Simulation summary

With PBEsol, we obtain for Sn<sub>2</sub>Pb<sub>3</sub>CGe<sub>4</sub> (space group R3m, no. 160) an average volume per atom of 27.7 Å^3/atom.
Calculations on an atomically thin sheet of TiSSe with PET-OMat-S (machine-learned potential) yield a lowest zone-centre optic mode frequency (negative when imaginary) of 74.84 cm-1.
With rSCAN, we obtain for ordered Ga<sub>0.25</sub>Al<sub>0.75</sub>Sb<sub>0.5</sub>As<sub>0.5</sub> (space group R3m, no. 160) a formation energy of -0.37 eV atom⁻¹.
With PBE, we obtain for PdNi (space group R-3m, no. 166) ((0001) in-plane biaxial strain of +0.75%) an out-of-plane strain normal to (0001) of -0.547 %.